Relaxed structures from a DFT study of these cases:
- solid Y(C12H24N3)3 (C12H24N3 has SMILES CC(C)N=C([N-]C(C)C)N1CCCCC1); molecular crystal, hypothetical packing copied from the Ce analogue
- gaseous Y(C12H24N3)3 (C12H24N3 has SMILES CC(C)N=C([N-]C(C)C)N1CCCCC1); hypothetical packing copied from the Ce analogue

They can include metastable forms, forms that only their symmetry keeps from distorting, and reference structures, such as a clean host or a free molecule. Many lattices were held, and may come from another functional.

The crystal (Y(C12H24N3)3), relaxed in rev-vdW-DF2 with the lattice free:
{"group": "P-1", "cell": {"a": 9.966, "b": 11.785, "c": 17.537, "alpha": 81.81, "beta": 85.8, "gamma": 88.53}, "sites": [["C", "2i", 0.0025, 0.3305, 0.3793], ["C", "2i", 0.0044, 0.884, 0.6239], ["C", "2i", 0.0487, 0.6883, 0.0947], ["C", "2i", 0.0565, 0.2118, 0.412], ["C", "2i", 0.0741, 0.1851, 0.6293], ["C", "2i", 0.0909, 0.5616, 0.1031], ["C", "2i", 0.1124, 0.2861, 0.6692], ["C", "2i", 0.1193, 0.1845, 0.1348], ["C", "2i", 0.1548, 0.7626, 0.0447], ["C", "2i", 0.1582, 0.0143, 0.8628], ["C", "2i", 0.1687, 0.3074, 0.116], ["C", "2i", 0.1712, 0.3837, 0.6102], ["C", "2i", 0.1909, 0.1489, 0.5757], ["C", "2i", 0.2118, 0.0907, 0.9171], ["C", "2i", 0.2201, 0.6968, 0.7714], ["C", "2i", 0.2335, 0.9235, 0.2469], ["C", "2i", 0.2551, 0.4508, 0.1879], ["C", "2i", 0.2614, 0.0022, 0.7954], ["C", "2i", 0.2838, 0.3145, 0.0524], ["C", "2i", 0.2862, 0.5687, 0.3534], ["C", "2i", 0.2867, 0.2393, 0.446], ["C", "2i", 0.2902, 0.3393, 0.5619], ["C", "2i", 0.2933, 0.7418, 0.0772], ["C", "2i", 0.327, 0.7304, 0.8222], ["C", "2i", 0.3291, 0.614, 0.0898], ["C", "2i", 0.3503, 0.0484, 0.9425], ["C", "2i", 0.3514, 0.5724, 0.2711], ["C", "2i", 0.3593, 0.9379, 0.3643], ["C", "2i", 0.366, 0.9575, 0.2758], ["C", "2i", 0.3779, 0.6225, 0.8719], ["C", "2i", 0.3884, 0.8482, 0.5619], ["C", "2i", 0.3889, 0.6362, 0.5547], ["C", "2i", 0.4475, 0.042, 0.8715], ["C", "2i", 0.4726, 0.7449, 0.5406], ["C", "2i", 0.4776, 0.8937, 0.7829], ["C", "2i", 0.4997, 0.6051, 0.2686], ["H", "2i", 0.014, 0.79, 0.4046], ["H", "2i", 0.0177, 0.5093, 0.1423], ["H", "2i", 0.0234, 0.1262, 0.3134], ["H", "2i", 0.0239, 0.3165, 0.7028], ["H", "2i", 0.027, 0.1983, 0.4745], ["H", "2i", 0.0318, 0.3498, 0.3168], ["H", "2i", 0.0349, 0.032, 0.4018], ["H", "2i", 0.0349, 0.7153, 0.1527], ["H", "2i", 0.0353, 0.178, 0.1796], ["H", "2i", 0.0441, 0.1111, 0.6725], ["H", "2i", 0.0446, 0.3967, 0.4087], ["H", "2i", 0.0492, 0.3016, 0.9311], ["H", "2i", 0.0628, 0.0496, 0.8403], ["H", "2i", 0.0837, 0.3606, 0.0928], ["H", "2i", 0.0841, 0.1547, 0.083], ["H", "2i", 0.0918, 0.5328, 0.0451], ["H", "2i", 0.0937, 0.42, 0.5712], ["H", "2i", 0.108, 0.6647, 0.6124], ["H", "2i", 0.1149, 0.8838, 0.6151], ["H", "2i", 0.1258, 0.8543, 0.0407], ["H", "2i", 0.1326, 0.6578, 0.8068], ["H", "2i", 0.1367, 0.9285, 0.895], ["H", "2i", 0.1398, 0.0945, 0.9676], ["H", "2i", 0.1503, 0.9777, 0.267], ["H", "2i", 0.1596, 0.7406, 0.9852], ["H", "2i", 0.16, 0.0841, 0.5413], ["H", "2i", 0.1775, 0.5528, 0.3546], ["H", "2i", 0.1838, 0.771, 0.7325], ["H", "2i", 0.1887, 0.2574, 0.711], ["H", "2i", 0.2017, 0.1274, 0.1562], ["H", "2i", 0.2046, 0.4537, 0.6396], ["H", "2i", 0.2102, 0.8333, 0.2691], ["H", "2i", 0.2211, 0.1795, 0.8865], ["H", "2i", 0.2293, 0.94, 0.7595], ["H", "2i", 0.2375, 0.9344, 0.1833], ["H", "2i", 0.2496, 0.2887, 0.999], ["H", "2i", 0.2627, 0.6335, 0.7352], ["H", "2i", 0.2706, 0.0865, 0.7576], ["H", "2i", 0.2718, 0.1082, 0.6117], ["H", "2i", 0.2803, 0.7885, 0.8613], ["H", "2i", 0.2858, 0.9975, 0.3882], ["H", "2i", 0.2932, 0.5738, 0.9039], ["H", "2i", 0.2935, 0.7759, 0.1326], ["H", "2i", 0.2958, 0.8588, 0.5306], ["H", "2i", 0.2981, 0.6399, 0.2337], ["H", "2i", 0.2992, 0.6452, 0.5209], ["H", "2i", 0.2998, 0.6503, 0.3757], ["H", "2i", 0.3237, 0.4018, 0.0381], ["H", "2i", 0.3299, 0.8491, 0.3869], ["H", "2i", 0.3308, 0.4074, 0.5175], ["H", "2i", 0.332, 0.4987, 0.3922], ["H", "2i", 0.3422, 0.9626, 0.9771], ["H", "2i", 0.3468, 0.5842, 0.0325], ["H", "2i", 0.355, 0.6177, 0.6164], ["H", "2i", 0.3607, 0.8367, 0.6246], ["H", "2i", 0.367, 0.2562, 0.0718], ["H", "2i", 0.3717, 0.3104, 0.6006], ["H", "2i", 0.3721, 0.7871, 0.0375], ["H", "2i", 0.3907, 0.1066, 0.979], ["H", "2i", 0.4226, 0.5975, 0.1192], ["H", "2i", 0.4336, 0.5667, 0.8348], ["H", "2i", 0.4444, 0.46, 0.694], ["H", "2i", 0.4462, 0.9277, 0.547], ["H", "2i", 0.4465, 0.6444, 0.9138], ["H", "2i", 0.4467, 0.9001, 0.256], ["H", "2i", 0.4489, 0.5619, 0.5394], ["H", "2i", 0.4511, 0.3882, 0.7903], ["H", "2i", 0.4529, 0.9918, 0.1124], ["H", "2i", 0.4583, 0.9526, 0.3851], ["H", "2i", 0.4616, 0.131, 0.8409], ["H", "2i", 0.4908, 0.3115, 0.7106], ["H", "2i", 0.4965, 0.2369, 0.5217], ["N", "2i", 0.2025, 0.2056, 0.3975], ["N", "2i", 0.2099, 0.3441, 0.1872], ["N", "2i", 0.222, 0.546, 0.1346], ["N", "2i", 0.2464, 0.2464, 0.5235], ["N", "2i", 0.3362, 0.4618, 0.2443], ["N", "2i", 0.3934, 0.967, 0.8224], ["N", "2i", 0.3976, 0.0775, 0.2467], ["N", "2i", 0.4094, 0.2702, 0.4141], ["N", "2i", 0.439, 0.7878, 0.7748], ["Y", "2i", 0.3511, 0.2611, 0.2868]]}

A free molecule (36 C, 72 H, 9 N and 1 Y atoms), relaxed in rev-vdW-DF2:
118
pbc="F F F"
H 1.853 -3.514 -0.414
H 1.75 -4.805 -1.64
H 0.482 -4.65 -0.391
H 0.779 -1.769 -3.616
H 1.979 -3.081 -3.458
H 1.992 -1.705 -2.309
H -3.589 -1.336 1.231
H -4.839 -0.089 0.962
H -3.128 0.388 1.209
H -3.38 1.694 -1.062
H -5.031 1.054 -1.277
H -3.793 0.793 -2.54
H 1.684 -2.956 1.922
H 1.303 -3.66 3.515
H 2.151 -2.091 3.407
H -2.049 -2.408 2.378
H -1.12 -3.858 2.849
H -0.842 -3.09 1.253
H 1.394 3.11 1.836
H 0.396 4.559 1.531
H 0.521 3.273 0.288
H -2.102 3.208 0.338
H -2.123 4.416 1.65
H -2.933 2.838 1.868
H 3.109 1.728 1.592
H 2.616 0.074 2.045
H 4.346 0.542 2.096
H 5.057 -1.298 0.52
H 3.38 -1.905 0.502
H 4.206 -1.544 -1.033
H 0.178 0.293 -4.067
H -0.96 1.527 -4.672
H -1.331 0.618 -3.173
H -1.597 2.967 -2.025
H -1.125 3.77 -3.546
H -0.226 4.102 -2.038
H -1.867 -4.42 -0.79
H -1.969 -4.855 -2.519
H -2.84 -2.95 -4.082
H -3.358 -1.442 -3.292
H 1.428 -0.038 4.431
H 0.162 -0.613 5.552
H -2.237 0.306 5.066
H -2.385 1.496 3.751
H 3.848 1.412 -3.948
H 4.076 0.285 -2.59
H 2.126 3.86 -1.711
H 2.688 3.692 -3.398
H -3.806 -5.949 -1.315
H -4.353 -4.393 -0.642
H -5.279 -2.933 -4.054
H -5.326 -2.583 -2.312
H 1.274 2.245 5.417
H 1.55 1.048 6.707
H -2.482 2.507 6.089
H -1.178 3.192 5.095
H 6.194 1.52 -3.29
H 5.775 1.78 -1.582
H 4.486 3.998 -0.93
H 4.201 5.21 -2.204
H -5.741 -5.004 -2.648
H -4.27 -5.156 -3.625
H -0.277 2.681 7.347
H -0.876 1.016 7.248
H 5.207 3.708 -3.91
H 6.369 3.962 -2.597
H -0.287 -3.73 -2.608
H -4.159 -1.277 -1.146
H -0.286 -1.784 3.966
H -0.717 2.919 3.066
H 4.287 0.893 -0.387
H 1.04 2.522 -3.537
N -2.552 -2.87 -1.999
N -0.468 0.707 3.999
N 3.029 2.026 -2.11
N -0.391 -2.184 -1.163
N -2.125 -0.721 -1.021
N 0.128 -0.749 2.164
N -0.686 1.318 1.69
N 2.268 0.314 -0.612
N 0.697 1.558 -1.682
C 1.159 -4.086 -1.051
C 1.343 -2.378 -2.894
C -3.792 -0.365 0.752
C -3.963 0.845 -1.453
C 1.368 -2.717 2.95
C -1.064 -2.895 2.316
C 0.463 3.47 1.371
C -2.054 3.338 1.432
C 3.399 0.667 1.545
C 4.084 -1.213 0.011
C -0.523 1.084 -3.762
C -0.738 3.319 -2.618
C -2.471 -4.292 -1.7
C -3.343 -2.535 -3.177
C 0.521 0.268 4.972
C -1.729 1.165 4.569
C 4.081 1.351 -2.86
C 2.937 3.461 -2.338
C -3.879 -4.868 -1.52
C -4.759 -3.113 -3.098
C 0.817 1.399 5.961
C -1.518 2.273 5.605
C 5.453 1.987 -2.618
C 4.275 4.127 -2.006
C -4.72 -4.61 -2.774
C -0.475 1.854 6.646
C 5.398 3.502 -2.839
C 0.382 -3.132 -1.963
C -3.537 -0.452 -0.759
C 0.019 -1.993 2.926
C -0.75 2.749 1.976
C 3.55 0.22 0.083
C 0.2 2.148 -2.925
C -1.687 -1.932 -1.411
C -0.351 0.416 2.63
C 2 1.301 -1.485
Y -0.023 -0.08 -0.114

A free molecule (36 C, 72 H, 9 N and 1 Y atoms), relaxed in rev-vdW-DF2:
118
pbc="F F F"
H -0.315 -2.714 4.527
H -0.011 -3.544 2.973
H -1.152 -2.18 3.046
H 1.531 0.443 3.694
H 0.476 -0.35 4.896
H -0.212 0.262 3.357
H 2.177 -2.925 -1.87
H 3.31 -2.233 -3.063
H 1.787 -1.376 -2.665
H 3.307 0.697 -2.124
H 4.767 -0.274 -2.45
H 4.569 0.55 -0.877
H -3.717 -2.688 -0.083
H -2.453 -2.844 1.162
H -3.071 -4.3 0.337
H 0.283 -3.852 -1.28
H -0.717 -4.939 -0.278
H -0.004 -3.457 0.435
H -2.284 2.036 -2.435
H -1.326 3.047 -3.553
H -0.674 2.624 -1.937
H 1.423 1.705 -3.216
H 0.648 2.057 -4.783
H 1.212 0.402 -4.411
H -3.322 -0.119 -0.201
H -4.749 0.812 0.359
H -3.478 1.612 -0.607
H -2.965 -0.768 2.318
H -2.733 0.522 3.523
H -4.342 0.263 2.789
H 2.952 1.494 0.935
H 2.255 2.118 2.455
H 3.51 3.061 1.603
H 2.442 2.785 -1.282
H 2.948 4.313 -0.513
H 1.326 4.172 -1.249
H 4.668 -0.513 1.284
H 5.343 -2.111 0.859
H 3.771 -4.139 1.369
H 2.234 -3.771 2.185
H -3.784 -1.719 -2.268
H -3.425 -3.148 -3.278
H -1.225 -2.976 -4.683
H -0.347 -1.43 -4.604
H -0.753 4.169 3.579
H -1.726 2.685 3.438
H -0.767 4.604 -0.132
H -0.205 5.425 1.351
H 6.452 -1.296 2.89
H 4.886 -1.056 3.705
H 4.009 -4.778 3.712
H 3.434 -3.194 4.275
H -4.291 -0.392 -4.313
H -5.259 -1.887 -4.31
H -1.682 -1.762 -6.75
H -2.149 -0.293 -5.866
H -3.028 4.713 4.271
H -3.722 4.004 2.797
H -3.129 5.12 0.47
H -2.164 6.617 0.477
H 5.909 -3.24 4.419
H 6.033 -3.741 2.724
H -4.205 -1.482 -6.577
H -3.633 -2.987 -5.836
H -1.914 6.488 2.947
H -3.636 6.468 2.532
H 1.868 -1.975 3.575
H 4.073 -1.913 -0.699
H -2.081 -3.507 -1.815
H -1.289 0.614 -4.164
H -3.228 2.241 1.749
H 1.219 3.996 1.262
N 3.379 -2.097 1.692
N -2.019 -1.545 -3.359
N -1.213 3.564 1.616
N 1.083 -1.404 1.699
N 2.354 -0.832 -0.095
N -1.371 -1.67 -1.033
N -0.474 -0.03 -2.325
N -1.463 1.212 1.217
N 0.41 2.226 0.426
C -0.198 -2.565 3.442
C 0.665 -0.225 3.816
C 2.607 -1.986 -2.251
C 4.038 0.007 -1.673
C -2.806 -3.24 0.195
C -0.463 -3.884 -0.472
C -1.265 2.252 -2.791
C 0.743 1.304 -3.985
C -3.663 0.86 0.176
C -3.258 0.259 2.591
C 2.633 2.408 1.462
C 2.095 3.635 -0.672
C 4.73 -1.562 1.609
C 3.293 -3.484 2.134
C -3.384 -2.036 -3.242
C -1.354 -1.87 -4.615
C -1.591 3.692 3.018
C -1.034 4.825 0.912
C 5.422 -1.683 2.97
C 4.002 -3.701 3.474
C -4.232 -1.492 -4.395
C -2.162 -1.396 -5.827
C -2.848 4.549 3.195
C -2.318 5.655 0.995
C 5.428 -3.144 3.432
C -3.612 -1.884 -5.74
C -2.704 5.885 2.459
C 0.934 -1.578 3.143
C 3.318 -1.227 -1.121
C -1.712 -3.082 -0.864
C -0.621 0.983 -3.367
C -2.904 1.227 1.459
C 1.538 3.127 0.661
C 2.282 -1.457 1.092
C -1.288 -1.098 -2.246
C -0.747 2.344 1.097
Y 0.093 -0.092 -0.017
